Compound, Symmetry, Case, Functional, Remark, Result
C2AsPTe, -, freestanding sheet, r2SCAN, -, density of states within about 0.4 eV of the Fermi level 0.216 states/eV per atom
ordered Sn0.125Si0.375Ge0.5, P3m1, "As_Ge defect (site 3 of 4), 1-in-16 replacement", PBEsol, -, density of states within about 0.4 eV of the Fermi level 0.132 states/eV per atom
Ti-Ta-Mo compound TiTaMo6, P4/mmm, "Pb_Ti defect, 1-in-4 replacement", WC, -, density of states within about 0.4 eV of the Fermi level 0.700 states/eV per atom
Ag-Cu-Al compound AgCu2Al, P3m1, "neutral Cu_Al defect, supercell size: 36 atoms", PBE, -, density of states within about 0.4 eV of the Fermi level 0.327 states/eV per atom
Ru-Co-Al compound RuCoAl12, Amm2, "neutral V_Al defect (next to 9 Al and 2 Ru), supercell size: 28 atoms", r2SCAN, -, density of states within about 0.4 eV of the Fermi level 0.295 states/eV per atom
CrMoCN, P3m1, "Bi_Mo defect, 1-in-9 replacement", r2SCAN, -, density of states within about 0.4 eV of the Fermi level 0.499 states/eV per atom; spin polarisation near the Fermi level 16.15 %; net spin moment of the cell 8.534 μB; largest spin moment on one atom 1.987 μB
ordered W0.25Mo0.75N, P-6m2, -, PBEsol, -, density of states within about 0.4 eV of the Fermi level 0.388 states/eV per atom
MoAlB MAB phase, -, -, PBEsol, -, density of states within about 0.4 eV of the Fermi level 0.228 states/eV per atom
Ru-Cu-Al compound RuCuAl4, R-3m, "In_Al defect (10-fold site), 1-in-16 replacement", PBEsol, -, density of states within about 0.4 eV of the Fermi level 0.396 states/eV per atom
NiSbS, P2_13, -, r2SCAN, -, density of states within about 0.4 eV of the Fermi level 0.408 states/eV per atom
cobalt nickel silicide (Co2NiSi6), P-3m1, -, WC, -, density of states within about 0.4 eV of the Fermi level 0.234 states/eV per atom
Ti-Au compound TiAu2, I4/mmm, "Zr_Ti defect, doped with 11.1% zirconium and biaxially strained by -0.8% in the (001) plane", PBEsol, -, density of states within about 0.4 eV of the Fermi level 0.615 states/eV per atom; spin polarisation near the Fermi level 21.46 %; net spin moment of the cell 2.882 μB; largest spin moment on one atom 0.325 μB
InBP2, R3m, "S_P defect (3-fold site), biaxially strained by -1% in the ordered crystal's own (0001) plane, 1 out of 14", PBE, -, density of states within about 0.4 eV of the Fermi level 0.164 states/eV per atom
CoRu3, Pm-3m, -, PBE, -, "density of states within about 0.4 eV of the Fermi level 1.186 states/eV per atom; Drude plasma energy (mean over directions) 8.201 eV; resistivity times mean free path, ρλ (mean over directions) 4.702 10⁻¹⁶ Ω m²; energy of mixing from Co and Ru in the Fm-3m structure 61.02 meV/atom"
lithium silicide (Li2Si), R-3m, "Zn_Li defect (11-fold site), 1-in-16 replacement", SCAN, -, density of states within about 0.4 eV of the Fermi level 0.188 states/eV per atom
hafnium tantalum carbide (HfTa3C4), Pm-3m, "neutral V_Ta defect, supercell size: 32 atoms", PBE, doubtful, density of states within about 0.4 eV of the Fermi level 0.255 states/eV per atom
Mg3Cu3As4, P-43m, "neutral Mg interstitial, 40-atom cell", PBE, -, density of states within about 0.4 eV of the Fermi level 0.422 states/eV per atom
CsCl-type LiPb, -, "neutral V_Pb defect, supercell size: 32 atoms", MS2, -, density of states within about 0.4 eV of the Fermi level 0.352 states/eV per atom
rock-salt MnO, Fm-3m, "Au substituting for Mn, 1 in 16", PBE, not the ground state, density of states within about 0.4 eV of the Fermi level 0.334 states/eV per atom; spin polarisation near the Fermi level 26.27 %; net spin moment of the cell 71.66 μB; largest spin moment on one atom 4.458 μB
platinum nickel germanide (PtNiGe), Pmmn, "Cu_Ni defect, x_Cu = 8.33%", PBEsol, -, density of states within about 0.4 eV of the Fermi level 0.453 states/eV per atom
Zr5Al2C3, R-3m, "N substituting for C (site 1 of 2), 1 in 9", LDA, -, density of states within about 0.4 eV of the Fermi level 0.334 states/eV per atom
Y-Ni-Pt compound YNi2Pt3, Cmmm, -, LDA, -, density of states within about 0.4 eV of the Fermi level 0.911 states/eV per atom; largest spin moment on one atom 0.000 μB; energy of mixing from YNi5 and YPt5 in the P6/mmm structure -78.17 meV/atom
hexagonal close-packed Pt, -, "(10-10) surface plane, 9.6-Å-thick slab", PBEsol, -, density of states within about 0.4 eV of the Fermi level 1.280 states/eV per atom
cobalt nickel silicide (CoNiSi4), C2/m, -, WC, -, density of states within about 0.4 eV of the Fermi level 0.186 states/eV per atom
lithium indium gallium arsenide (Li2InGa2As), P3m1, "Si_Ga defect (next to 1 As, 3 In and 3 Li), 1-in-12 replacement", PBEsol, -, density of states within about 0.4 eV of the Fermi level 0.272 states/eV per atom
Ba-Ga-Sn compound BaGaSn4, P3m1, -, rVV10, doubtful, density of states within about 0.4 eV of the Fermi level 0.472 states/eV per atom
indium gallium aluminum arsenide (In2GaAl3As6), C2/m, "Cd_In defect, 1-in-6 replacement", LDA, -, density of states within about 0.4 eV of the Fermi level 0.387 states/eV per atom
ordered MnGa0.5Al0.5Sn, P4mm, "neutral V_Sn defect (next to 4 Al, 1 Ga and 4 Mn), supercell size: 24 atoms", PBEsol, -, density of states within about 0.4 eV of the Fermi level 0.585 states/eV per atom; spin polarisation near the Fermi level -22.93 %; net spin moment of the cell 16.19 μB; largest spin moment on one atom 2.169 μB
SrGa2, P6/mmm, -, MS2, -, density of states within about 0.4 eV of the Fermi level 0.437 states/eV per atom
iron cobalt phosphide (FeCoP), Pnma, -, PBE, "doubtful: the average over energy may be far from the value at the Fermi level itself, and can even change the other way", density of states within about 0.4 eV of the Fermi level 0.623 states/eV per atom
TiNbSi4, Amm2, "neutral Si vacancy (site 3 of 4), 30-atom cell", vdW-DF-cx, -, density of states within about 0.4 eV of the Fermi level 0.332 states/eV per atom
HfNbS4, P-3m1, -, PBEsol, -, density of states within about 0.4 eV of the Fermi level 0.342 states/eV per atom